Simulation summary

Crystal, Space group, Method, ΔH_f [eV atom⁻¹]
Na2SiSe3, P21/c, r2SCAN, -1.01